Computed values

According to PBEsol, the (010) surface of PdAuAg4 (space group C2/m) (6.1 Å film) has a surface energy γ of 1.3 J m⁻². According to r2SCAN, the point defect I_Pt[0] in a sheet of PtAcI (supercell of 24 atoms) has a separation of the outermost nuclei along the surface normal of 8.868 Å, an average nearest-neighbor outward relaxation at the defect site of 0.273 Å and a maximum host-atom displacement Δr_max of 0.304 Å.